Calculated properties

Task: estimate the HSE12 result for Ca2CuF8 (No. 12).
Answer: maximum site-projected spin moment 0.600 μ_B

Task: estimate the hybrid DFT (HSE06) result for Nb8Fe (No. 69) (at a pressure of 4 GPa).
Answer: atomic volume 16.6 Å³ per atom